Crystal  Space group  Theory  Result
Pd3BiTe  P2/m  r²SCAN  Re(ε) at 633 nm -3.8; imaginary part of the relative permittivity at 633 nm 16
La8GeSe7  Fm-3m  r²SCAN+rVV10  Re(ε) at 633 nm 1.5; imaginary part of the relative permittivity at 633 nm 4.7
Cl6Na3Np  R-3  r²SCAN+rVV10  calculated direct band gap 1.92 eV; bandgap calculated with spin–orbit coupling (SOC) 1.88 eV
Hf2InRu  P4/mmm  r²SCAN  formation energy per atom -0.46 eV/atom
C12H15Cl2CoN4O  P-1  r²SCAN+rVV10  N 2p orbital occupancy per atom 3.7; N 2p-band center vs. VBM (occupied states) -4.94 eV; H 1s orbital occupancy per atom 0.6; H 1s-band center vs. VBM (occupied states) -5.86 eV; Cl 3p orbital occupancy per atom 5.6; Cl 3p-band center vs. VBM (occupied states) -1.06 eV
Cl14FeHg  C2  r²SCAN+rVV10 shifted to the HSE06 gap  refractive index along the b axis at 589 nm 2.19; refractive index nearly perpendicular to (100) at a wavelength of 589 nm 2.20; refractive index n for 589 nm light polarised at 4° to the c axis 2.73
CdCl2·2H2O  C2/m  r²SCAN+rVV10  energy separation between the two highest valence bands 0.45 eV
NiSr4  Cmce  r²SCAN+rVV10  bulk modulus 16 GPa
Ag2BaSn  R-3m  r²SCAN  small-sphere absorption in water over the 400–700 nm range 26 μm²/μm³; small-sphere absorption in water over the 700–1350 nm range 5.3 μm²/μm³
Fe10HfLa  Pmmm  r²SCAN  total magnetic moment per atom 1.97 μB per atom
spinel Li2Mn3O8Zn  -  r²SCAN+U  density-of-states mass of conduction electrons 1.7 mₑ; Nc at room temperature 5.4e+19 per cm³; energy offset of the next same-spin conduction band 0.00 eV; ΔE from CBM to opposite-spin CBM 0.82 eV; mh* 14 mₑ; hole DOS mass mdh 12 mₑ
Cs3LuO6Sb2  P-3m1  r²SCAN  average volume per atom 21.9 Å^3/atom
Zr2Nb4In3C3  C2/c  r²SCAN  average volume per atom 16.5 Å^3/atom
SrSeO4  I41/amd  r²SCAN shifted to the HSE06 gap  n(E ⊥ c) at 589 nm 1.67; nc(589 nm) 1.73
Au4Pd3Sc  Immm  r²SCAN  interband contribution to ε2 at 3 eV 13; interband contribution to ε2 at 5 eV 6.3
ordered Mg0.5Zn0.5Al2  Cmc21  r²SCAN  λ at the reflectance dip 720 nm; reflectance at the dip minimum 82 %